r2SCAN+SOC predicts that a neutral Nb-on-Pd antisite (site 2 of 5) in NbPd14Au (space group P4/mmm) (32-atom cell, from the pure elements) has a defect formation energy of -1.26 eV.